Calculated properties

[ωB97M-V//r2SCAN+rVV10] bare (1̄11) surface of monoclinic ZrO₂, reaction Zr* + TaF5(g) → [1 Ta in Zr's place, with 1 F adsorbed]* + ZrF4(g) at a top Zr atom (originally bonded to 6 O), A = 1.33 nm² per surface cell (remark: not checked against measurements): reaction energy of the conversion = -0.76 eV
[transition-state theory on ωB97M(2)//PBE0-D3(BJ)] gas-phase reaction PH2Et → PH3 + C2H4 (remark: not checked against measurements): log10 of the high-pressure rate constant in s⁻¹ (200 °C) = -20.3, log10 of the high-pressure rate constant in s⁻¹ (300 °C) = -14.3, log10 of the high-pressure rate constant in s⁻¹ (400 °C) = -10.1
[r2SCAN ΔSCF on r2SCAN+rVV10 geometries] amorphous Al2O3 with 7.2 F per nm², F atom (bonded to Xe) of intact adsorbed XeF2, coverage 0.90 per nm² (remark: not checked against measurements; one small patch, and a learned potential made the glass; the surface is metastable, as it has a lower form; at best metastable, as a reacted form is lower; less sure, as electrons probably drifted into a level that the hole pulls down): core-level F 1s binding-energy shift (relative to F bonded to Xe in gaseous XeF2) = 0.81 eV, final-state (screening) part of the F 1s shift (relative to F bonded to Xe in gaseous XeF2) = -1.55 eV
[r2SCAN with HSE06 band edges] monoclinic HfO₂, W substituting for Hf: zero phonon line (electron capture at charge +2) = 2.92 eV, relaxation energy (electron capture at charge +2) = 0.81 eV, mean phonon energy (electron capture at charge +2) = 82 meV, lower bound on the Huang Rhys factor (electron capture at charge +2) = 9.8, classical barrier to nonradiative capture (electron capture at charge +2) = 1.38 eV, emission width at 300 K (electron capture at charge +2) = 0.63 eV